Computed values

Calculations on LuNaSSe (space group I41md) with PET-MAD-S 1.6 (machine-learned potential) yield a lowest optical phonon at the zone centre (negative if imaginary) of 63.29 cm⁻¹.

Calculations on a two-dimensional crystal of ordered In0.5Ga0.5Se (biaxially strained in plane by +1.5%) with r2SCAN (remark: doubtful) yield an ionization energy of 6.17 eV.

With PET-MAD-S 1.6 (machine-learned potential), we obtain for MgGeCS (space group Pmm2) a bulk modulus of 91 GPa.

With PBE+U, we obtain for Ca2GeCrO5 (space group Cm) a lattice constant a of 12.72 Å, a lattice constant b of 7.113 Å, a lattice constant c of 9.197 Å and a β of the conventional cell of 114.9 °.

Calculations on Mg3PAs (space group Cmme) with HSE06@PBE yield a calculated smallest direct gap of 1.321 eV.

With PET-OMAD-S (machine-learned potential), we obtain for magnesium germanium nitride (space group P21/c) (+2% (010) biaxial strain, out-of-plane dimension fixed) an energy relative to the unstrained cell of 9.030 meV/atom and a mean in-plane stress, positive in tension of 5.654 GPa.

With r2SCAN, we obtain for Pb2SnNb3O9 (space group P-3m1) (ε_biax = +0.8% in the (0001) plane) a strain normal to the (0001) plane of -1.348 %.

With LDA, we obtain for a two-dimensional crystal of ordered In0.75Ga0.25Se0.75S0.25 (biaxially strained in plane by +1.2%) (remark: doubtful) a hole mass (harmonic mean over directions) of 5.411 m_e.

With HSE06@PBE, we obtain for M'-LuTaO4 (space group P2/c) (+1% biaxial strain in the (001) plane) a calculated band gap of 6.03 eV.

With PBEsol, we obtain for NaAgHgO2 (space group I4mm) (remark: doubtful) a shortest distance from Hg to its first shell of neighbours of 1.998 Å and a longest distance from Hg to its first shell of neighbours of 2.050 Å.

With PBEsol, we obtain for Co2RuSi6 (space group P-3m1) a volume of 13.2 Å³/atom.

Calculations on CdZn2O3 (space group P63mc) (+0.8% uniaxial strain parallel to [0001]) with HSE06@PBE yield a calculated smallest direct gap of 1.626 eV.